According to PET-OMat-S (machine-learned potential), the (11-20) surface of Nb2CP in P63/mmc (6.5 Å film) has a surface formation energy of 2.16 J/m2.
According to r²SCAN+rVV10, an IrGe(001) slab in Pnma, orthorhombic (9.4 Å thin film) (remark: doubtful: it includes the strain energy of another functional's geometry) has a surface formation energy of 1.93 J/m2.
At the DFT (PBE) level, the (11-20) surface of HfMoN2 in P-6m2 (8.9 Å film) (remark: doubtful: it includes the strain energy of another functional's geometry) shows a surface formation energy of 1.30 J/m2.
At the PET-OMat-S (machine-learned potential) level, a ZrWC₂(112̄0) slab in P6̄m2, hexagonal (7.7 Å thin film) shows a surface formation energy of 3.01 J/m2.
At the DFT (PBEsol) level, the (111) surface of CuAu3 in Pm-3m (6.9 Å film) shows a surface formation energy of 1.10 J/m2.
According to PET-MAD-S 1.6+D3(BJ) (machine-learned potential), the (11-20) surface of ScCdInO4 in R3m (5.1 Å film) has a surface formation energy of 1.40 J/m2.
At the PET-OMat-S (machine-learned potential) level, the (111) surface of fluorite-type CoSi2 in Fm-3m (18.4 Å film) shows a surface formation energy of 1.27 J/m2.
According to DFT (PBEsol), a chalcopyrite CuGaSe₂(110) slab (8.0 Å thin film) (remark: doubtful: it includes the strain energy of another functional's geometry) has a surface formation energy of 0.43 J/m2.
At the BLYP level, the (100) surface of Fe3Al2Si3 in P-1 (8.4 Å film) (remark: doubtful: it includes the strain energy of another functional's geometry) shows a surface formation energy of 1.75 J/m2.
According to PET-OMat-S+D3(BJ) (machine-learned potential), a GaAlNP(112̄0) slab in P3m1, trigonal (5.3 Å thin film) has a surface formation energy of 0.93 J/m2.
According to r2SCAN meta-GGA, a Sc₂GaN₃(001) slab in I4/mmm, tetragonal (19.7 Å thin film) (remark: doubtful: it includes the strain energy of another functional's geometry) has a surface formation energy of 1.07 J/m2.
According to DFT (PBE), the (001) surface of Ru2Pt in Immm (16.5 Å film) has a surface formation energy of 3.17 J/m2.
At the MACE-MPA-0 (machine-learned potential) level, an AuScO₂(101̄0) slab in P6₃/mmc, hexagonal (13.9 Å thin film) shows a surface formation energy of 0.78 J/m2.
At the PET-OMAD-S (machine-learned potential) level, the (001) surface of rock-salt TiN in Fm-3m (12.7 Å film) shows a surface formation energy of 1.35 J/m2.
At the MACE-MPA-0 (machine-learned potential) level, a PtPdGeSi(100) slab in Pmn2₁, orthorhombic (5.4 Å thin film) shows a surface formation energy of 1.19 J/m2.
According to DFT (PBE), a cotunnite-type PbF₂(010) slab (3.9 Å thin film) has a surface formation energy of 0.19 J/m2.